With HSE06 ΔSCF on r²SCAN+rVV10 geometries, we obtain for a Si atom (in Cl5Si2; bonded to 2 Cl and Si, and to O of the surface) of the adsorbed product of the step O-H* + Si2Cl6 → O-Si(SiCl3)Cl2* + HCl (SiCl3 = trichlorosilyl) on OH/H-terminated Si0.5Ge0.5(100) (OH on Si and H on Ge of each dimer, alternating sides along the row) (adsorption density 0.82 nm⁻²) (remark: not checked against measurements; one random arrangement of the alloy; the product may have lower forms) a Si 2p3/2 core-level shift with respect to Si bound to 3 Cl and another Si in gaseous Si2Cl6 of -1.85 eV. Calculations on a Si atom (in a molecule with no bond to the surface; bonded to F and 3 C) of intact adsorbed SiMe3F on amorphous SiO2 with a surface OH density of 4.1 nm⁻² (adsorption density 0.69 nm⁻²) with PBEsol ΔSCF on r²SCAN+rVV10 geometries (remark: not checked against measurements; one small patch, and a learned potential made the glass; the surface is metastable, as it has a lower form) yield a core-level Si 2p3/2 binding-energy shift (relative to Si bonded to F and 3 C in gaseous SiMe3F) of -0.52 eV.